Compound, Symmetry, Theory, Result
ScTaRu2, Fm-3m, r²SCAN, mean atoms-in-molecules (AIM) charge on Sc 1.55 e; mean atoms-in-molecules (AIM) charge on Ta 1.14 e; mean atoms-in-molecules (AIM) charge on Ru -1.34 e
WRuPd, Cmcm, r²SCAN, unscreened free-electron (Drude) plasma energy 4.44 eV; lowest unscreened intraband plasma energy over electric-field directions 2.89 eV; lowest plasmon energy 10.53 eV; percentage of solar radiation absorbed by an opaque slab 36 %; T_vis of a 10 nm film 12 %; width of the energy range where the principal components of Re ε differ in sign 0.00 eV
Ra2SrTeO6, Fm-3m, r²SCAN, formation energy from the elements -2.51 eV per atom
Ba2CrPaS6, P21/c, r²SCAN, separation of the two highest valence bands in the VBM spin channel 0.00 eV
K2HgNpS4, P2/m, r2SCAN+rVV10, Np-projected spin moment magnitude from a calculation with spin-orbit coupling 2.80 Bohr magnetons; net spin moment with SOC 2.87 μB per formula unit
CoGeS, P21, r²SCAN, nearest-neighbour Co–S distance 2.15 Å; nearest-neighbour Co–Ge distance 2.31 Å
TaV2Sn, Ama2, r²SCAN, calculated E_gap with SO coupling 0.00 eV
YMnGe, P4/nmm, r²SCAN, Y 4d PDOS per atom integrated over occupied states 2.1; normalized first moment of the occupied Y 4d projected density of states about E_F -2.14 eV; Mn 3d PDOS per atom integrated over occupied states 5.5; normalized first moment of the occupied Mn 3d projected density of states about E_F -3.41 eV; Ge 4s PDOS per atom integrated over occupied states 1.4; normalized first moment of the occupied Ge 4s projected density of states about E_F -9.09 eV